Calculated properties

RbLiZnS2 in C2/c, no. 15, +4.5% biaxial strain in the (100) plane, other dimensions held by r²SCAN => lowest Γ-point phonon frequency excluding acoustic modes (imaginary reported as negative) 37.87 cm⁻¹, relative permittivity εr (electronic contribution, averaged over directions) 3.920, mean long-wavelength refractive index 1.980
Hf2RhAu3 in P4mm, no. 99 by HISS => lowest Γ-point phonon frequency excluding acoustic modes (imaginary reported as negative) 72.74 cm⁻¹
Ag3TiAl4 in P4/mmm, no. 123 by HSE => lowest Γ-point phonon frequency excluding acoustic modes (imaginary reported as negative) 38.46 cm⁻¹
Tl2H2I3Br in Fmm2, no. 42, -0.5% biaxial strain in the (001) plane by HISS => lowest Γ-point phonon frequency excluding acoustic modes (imaginary reported as negative) -35.92 cm⁻¹
VCoSi in F-43m, no. 216, +2.4% biaxial strain in the (001) plane by DFT-LDA => lowest Γ-point phonon frequency excluding acoustic modes (imaginary reported as negative) 286.4 cm⁻¹
Hf4PdZn in Cmmm, no. 65 by MACE-MPA-0 (machine-learned potential) => lowest Γ-point phonon frequency excluding acoustic modes (imaginary reported as negative) 50.25 cm⁻¹
zinc selenide (ZnSe) in P3m1, no. 156, on the lattice of ZnS by r²SCAN => lowest Γ-point phonon frequency excluding acoustic modes (imaginary reported as negative) 19.28 cm⁻¹
Ni2In3 in P-3m1, no. 164, +0.8% uniaxial strain along [11-20] by GGA-PBEsol => lowest Γ-point phonon frequency excluding acoustic modes (imaginary reported as negative) 110.2 cm⁻¹
Sn2GeS2Se4 in P3m1 by rVV10 => lowest Γ-point phonon frequency excluding acoustic modes (imaginary reported as negative) 19.98 cm⁻¹
AlRhH6 in R-3m by PET-OMat-S (machine-learned potential) => lowest Γ-point phonon frequency excluding acoustic modes (imaginary reported as negative) -1091 cm⁻¹
InGa5P3Sb3 in P3m1, no. 156 by PET-OMat-S (machine-learned potential) => lowest Γ-point phonon frequency excluding acoustic modes (imaginary reported as negative) 23.76 cm⁻¹
TiAu4Al in Cmmm, no. 65 by r²SCAN => lowest Γ-point phonon frequency excluding acoustic modes (imaginary reported as negative) 35.51 cm⁻¹
Z-phase TaCrN in P4/nmm, no. 129, +0.5% biaxial strain in the (100) plane by GGA-PBEsol => lowest Γ-point phonon frequency excluding acoustic modes (imaginary reported as negative) 107.1 cm⁻¹
SnGe5Si2 in Amm2, no. 38 by GGA-PBEsol => lowest Γ-point phonon frequency excluding acoustic modes (imaginary reported as negative) 44.14 cm⁻¹
HgNi in Pm-3m, no. 221, -2.25% biaxial strain in the (001) plane by vdW-DF2 => lowest Γ-point phonon frequency excluding acoustic modes (imaginary reported as negative) 120.3 cm⁻¹
CsK2RhCl6 in R-3, no. 148, at 6 GPa by SevenNet-0 (machine-learned potential) => lowest Γ-point phonon frequency excluding acoustic modes (imaginary reported as negative) 30.82 cm⁻¹
NbAl2Mn3 in P4/mmm, on the lattice of HfAl2Mn3 by HSE => lowest Γ-point phonon frequency excluding acoustic modes (imaginary reported as negative) 107.5 cm⁻¹
LiHg2AlSe4 in I-4, +2% biaxial strain in the (110) plane by r²SCAN => lowest Γ-point phonon frequency excluding acoustic modes (imaginary reported as negative) 27.27 cm⁻¹
KNa2Au3SbP in R3m, +0.8% biaxial strain in the (0001) plane by r²SCAN => lowest Γ-point phonon frequency excluding acoustic modes (imaginary reported as negative) 31.91 cm⁻¹
Mn2FeAl in F-43m, no. 216 by HSE => lowest Γ-point phonon frequency excluding acoustic modes (imaginary reported as negative) 156.5 cm⁻¹
Mg2ZnC3N6 in C2/m, at 4 GPa by GGA-PBEsol => lowest Γ-point phonon frequency excluding acoustic modes (imaginary reported as negative) 143.4 cm⁻¹, relative permittivity εr (electronic contribution, averaged over directions) 3.938, mean long-wavelength refractive index 1.984
NaTaOCl4 in C2, no. 5, -2.4% biaxial strain in the (100) plane, other dimensions held by HSE06+D3(BJ) => lowest Γ-point phonon frequency excluding acoustic modes (imaginary reported as negative) 37.49 cm⁻¹
AgZn2AlTe4 in I-42m, no. 121, at 1.5 GPa by PET-MAD-S 1.6+D3(BJ) (machine-learned potential) => lowest Γ-point phonon frequency excluding acoustic modes (imaginary reported as negative) 37.46 cm⁻¹
lithium aluminum disulfide (LiAlS2) in P6_3/mmc, no. 194 by PET-OMat-S (machine-learned potential) => lowest Γ-point phonon frequency excluding acoustic modes (imaginary reported as negative) -201.6 cm⁻¹